tetragonal Ba2AgZn3In4 intermetallic [No. 115], neutral In on the Zn site (In_{Zn}) (5-fold site), 30-atom cell, from the pure elements | GGA-PBEsol | defect formation enthalpy ΔHf: -0.3 eV
hexagonal Hf6RhSn2 intermetallic [No. 189], neutral Sn on the Hf site (Sn_{Hf}) (13-fold site), 27-atom cell, from the pure elements | MS0 (remark: doubtful: it includes the strain energy of another functional's geometry) | defect formation enthalpy ΔHf: 1.0 eV
tetragonal RuIrCo intermetallic [No. 107], neutral Ru on the Ir site (Ru_{Ir}), 27-atom cell, from the pure elements | GGA-PBEsol | defect formation enthalpy ΔHf: 0.2 eV
monoclinic ordered In0.875Ga0.125Se0.875S0.125 [No. 6], neutral In vacancy (V_{In}) (site 5 of 7), 32-atom cell, from the pure elements | HSE06+D3(BJ) (remark: doubtful: it includes the strain energy of another functional's geometry) | defect formation enthalpy ΔHf: 3.2 eV
triclinic tantalum niobium carbide Ta3NbC [No. 2], neutral Ta vacancy (V_{Ta}) (site 1 of 3), 30-atom cell, from the pure elements | GGA-PBEsol | defect formation enthalpy ΔHf: 3.6 eV
trigonal PdNi2Ag3In9 intermetallic [No. 156], neutral In vacancy (V_{In}) (next to 3 Ag, 6 In, 1 Ni and 1 Pd), 45-atom cell, from the pure elements | HSE06 (remark: doubtful: it includes the strain energy of another functional's geometry) | defect formation enthalpy ΔHf: 1.2 eV
hexagonal HfAuAl intermetallic [No. 187], neutral Al on the Au site (Al_{Au}), 36-atom cell, from the pure elements | HSE06 (remark: doubtful: it includes the strain energy of another functional's geometry) | defect formation enthalpy ΔHf: 0.2 eV
tetragonal Al1 Ga2 P1 Sb2 [No. 119], neutral Ga on the Sb site (Ga_{Sb}), 30-atom cell, from the pure elements | PET-OMat-S (machine-learned potential) | defect formation enthalpy ΔHf: 1.4 eV
tetragonal Nb5Au2 intermetallic [No. 139], neutral Nb on the Au site (Nb_{Au}), 35-atom cell, Au-rich | r²SCAN | defect formation enthalpy ΔHf: 1.0 eV
tetragonal CoAl4 intermetallic [No. 139], neutral Al vacancy (V_{Al}) (13-fold site), 25-atom cell, Co-rich | MACE-MPA-0 (machine-learned potential) | defect formation enthalpy ΔHf: 1.6 eV
BaAg6P2 [P4/mmm], neutral Ag vacancy (14-fold site), 36-atom cell, from the pure elements | MACE-MPA-0 (machine-learned potential) | defect formation enthalpy ΔHf: 0.7 eV
trigonal zirconium tungsten aluminum carbide Zr3W3Al2C4 [No. 156], neutral Al vacancy (V_{Al}) (next to 6 Al, 3 W and 3 Zr), 48-atom cell, from the pure elements | PET-MAD-S 1.6 (machine-learned potential) | defect formation enthalpy ΔHf: 3.0 eV
hexagonal As1 Sc2 Te1 [No. 194], neutral Sc vacancy (V_{Sc}), 32-atom cell, from the pure elements | HSE06 (remark: doubtful: it includes the strain energy of another functional's geometry) | defect formation enthalpy ΔHf: 2.4 eV
YbAl2 [Fd-3m], neutral O interstitial, 24-atom cell, Yb-rich | MACE-MPA-0 (machine-learned potential) | defect formation enthalpy ΔHf: -4.4 eV
trigonal B2 C2 Hf1 Sr1 [No. 164], neutral Hf vacancy (V_{Hf}), 24-atom cell, from the pure elements | PET-OMAD-S (machine-learned potential) | defect formation enthalpy ΔHf: 2.0 eV
triclinic H8CdC4N6S4 [No. 2], neutral C vacancy (V_{C}) (2-fold site), 46-atom cell, from the pure elements | LDA (remark: doubtful: it includes the strain energy of another functional's geometry) | defect formation enthalpy ΔHf: 1.5 eV
tetragonal FePt4Ni3 intermetallic [No. 99], neutral Fe on the Pt site (Fe_{Pt}) (next to 4 Fe, 4 Ni and 4 Pt), 32-atom cell, from the pure elements | PET-OMat-S (machine-learned potential) | defect formation enthalpy ΔHf: 0.0 eV
rhombohedral Al7 As6 P1 [No. 160], neutral As vacancy (V_{As}) (site 4 of 6), 42-atom cell, from the pure elements | LDA (remark: doubtful: it includes the strain energy of another functional's geometry) | defect formation enthalpy ΔHf: 4.3 eV
monoclinic C1 Hf3 N3 Zr3 [No. 8], neutral Zr on the Hf site (Zr_{Hf}) (next to 3 C and 3 N), 30-atom cell, from the pure elements | r2SCAN+SOC (remark: doubtful: it includes the strain energy of another functional's geometry) | defect formation enthalpy ΔHf: 0.0 eV
rhombohedral ordered PbSnSe0.5Te1.5 [No. 166], neutral H interstitial (H_{i}), 32-atom cell, from the pure elements | N12 (remark: doubtful: it includes the strain energy of another functional's geometry) | defect formation enthalpy ΔHf: 1.3 eV
tetragonal ruthenium gallium phosphide Ru2GaP [No. 123], neutral Ru vacancy (V_{Ru}), 32-atom cell, from the pure elements | r²SCAN | defect formation enthalpy ΔHf: 1.4 eV
HfPtCuIn [F-43m], neutral Hf vacancy, 32-atom cell, from the pure elements | BEEF-vdW (remark: doubtful: it includes the strain energy of another functional's geometry) | defect formation enthalpy ΔHf: 1.6 eV
CsTiTe2 [C2/c], neutral Te-on-Ti antisite, 32-atom cell, from the pure elements | PET-OMat-S+D3(BJ) (machine-learned potential) | defect formation enthalpy ΔHf: 1.7 eV
tetragonal tantalum silicide Ta3Si2 [No. 127], neutral Si vacancy (V_{Si}), 30-atom cell, Si-rich | AM05 (remark: doubtful: it includes the strain energy of another functional's geometry) | defect formation enthalpy ΔHf: 2.3 eV
tetragonal magnesium lanthanum nickel germanide MgLa2Ni4Ge3 [No. 115], neutral Ge interstitial (Ge_{i}), 30-atom cell, from the pure elements | HSE06 (remark: doubtful: it includes the strain energy of another functional's geometry) | defect formation enthalpy ΔHf: 0.8 eV
triclinic strontium iodide SrI4 [No. 2], neutral I vacancy (V_{I}) (next to 2 I and 1 Sr), 30-atom cell, Sr-rich | r²SCAN (remark: doubtful: it includes the strain energy of another functional's geometry) | defect formation enthalpy ΔHf: -0.4 eV
monoclinic C2 Ge1 Si4 [No. 8], neutral Si vacancy (V_{Si}) (site 4 of 8), 42-atom cell, from the pure elements | OFR2 (remark: doubtful: it includes the strain energy of another functional's geometry) | defect formation enthalpy ΔHf: -0.1 eV
orthorhombic ordered Ga0.75Al0.25P0.5As0.5 [No. 35], neutral Al on the As site (Al_{As}), 32-atom cell, from the pure elements | mBEEF (remark: doubtful: it includes the strain energy of another functional's geometry) | defect formation enthalpy ΔHf: 3.5 eV
hexagonal LaIr3Pt2 intermetallic [No. 191], neutral La vacancy (V_{La}), 36-atom cell, from the pure elements | PET-OMAD-S (machine-learned potential) | defect formation enthalpy ΔHf: 5.5 eV
monoclinic ordered Sn0.2Ge0.8Se0.6Te0.4 [No. 8], neutral Se vacancy (V_{Se}) (site 1 of 3), 30-atom cell, from the pure elements | PET-MAD-S 1.6 (machine-learned potential) (remark: doubtful: it relaxed to a cell whose proportions differ from the given one's by over 8%) | defect formation enthalpy ΔHf: 2.2 eV
monoclinic ordered In0.5Ga0.125Al0.375P [No. 8], neutral In vacancy (V_{In}) (site 3 of 3), 32-atom cell, from the pure elements | PET-OMat-S+D3(BJ) (machine-learned potential) | defect formation enthalpy ΔHf: 2.7 eV
La3Au2Ag3 [P-62m], neutral Au-on-Ag antisite, 24-atom cell, from the pure elements | AM05 (remark: doubtful: it includes the strain energy of another functional's geometry) | defect formation enthalpy ΔHf: -0.7 eV